ordered Hg0.5Cd0.5Te (P-4m2) by r2SCAN+rVV10 → ΔH_f -0.33 eV/atom